Na₂LiSi₂B₆ (space group No. 164)
functional: r2SCAN meta-GGA
average surface energy γ_avg of the Wulff particle: 0.64 J/m²
percentage of total facet area from the dominant form in the equilibrium morphology: 72 %
flatness of the equilibrium crystal shape: 4.67
elongation of the equilibrium morphology: 1
sphericity (Wulff construction): 0.62
ΔEf (5 nm particle): -0.043 eV atom⁻¹

(221) K₂W₃S₄ surface (space group No. 221)
functional: r2SCAN meta-GGA
surface energy σ: 0.36 J/m²

SrCa3N2F2 (space group R-3m)
functional: HSE06 hybrid DFT
volume: 16.5 Å3/atom

CoTe₃ (space group No. 14)
functional: r2SCAN+rVV10
shear modulus μ: 42 GPa
Young's modulus: 103 GPa